formula, symmetry, theory, enthalpy of formation [eV atom⁻¹], experimental value
trigonal LaTh2 intermetallic, P-3m1, r²SCAN, 0.03, -
tetragonal manganese selenide (MnSe), P4/nmm, r²SCAN+rVV10, -0.88, "MnSe (cubic, Fm-3m): formation enthalpy = -0.8063 eV/atom (298 K)"
orthorhombic strontium gallium bromide (SrGa2Br6), Pnma, r²SCAN, -1.40, -
rhombohedral hafnium zirconium nitride (HfZrN), R3m, GGA-PBE, -1.15, -
Rb3AsSe4, R3c, r²SCAN, -0.97, -
tetragonal NiPtIn2Sn2 intermetallic, P-4m2, r²SCAN, -0.37, -
tetragonal rubidium niobium molybdenum oxide (RbNbMoO6), P4_1, r²SCAN, -2.50, -
hexagonal strontium antimonide (SrSb), P6_3/mmc, r²SCAN, -1.17, -
orthorhombic magnesium sulfide (MgS2), Pnnm, r²SCAN+rVV10, -1.10, -
NbFeRh2, P4/mmm, r²SCAN, -0.34, -
hexagonal CsCd5Tl4 intermetallic, P6mm, r²SCAN, -0.02, -
AlS4, I41/amd, r²SCAN, -0.36, -